Simulation summary

germanium diselenide (space group I-42d, tetragonal) / vdW-DF3-opt2 / calculated largest energy gap near the Fermi level 1.636 eV / calculated HOMO-LUMO gap 1.636 eV; vs observed: GeSe2 (amorphous): optical gap 2.18 eV (298 K, Tauc gap)